DFT results

Al$_5$Rh$_4$Nb in P4/mmm, (110)-oriented surface, film 4.2 angstroms in thickness by DFT-HSE06 (remark: doubtful: the k-mesh, or the interpolation on it, may be too coarse) => density of states within about 0.2 eV of the Fermi level 0.292 states/eV per atom
beta-NaFeO2-type MgSiN$_2$, substitutional antimony impurity at the magnesium site, with 6.25% antimony by DFT-PBEsol (remark: doubtful: the cell isn't fully relaxed) => net spin moment of the cell 1 μB, largest spin moment on one atom 0.187 μB
Mo$_2$VTi$_2$ in R$\bar{3}$m, (0001)-oriented surface, film 4.5 angstroms in thickness by HSEsol => work function 3.52 eV
Hf5Si4 in P-31m, neutral O interstitial, 54-atom cell, Si-rich by WC (remark: doubtful: it includes the strain energy of another functional's geometry) => formation energy -2.68 eV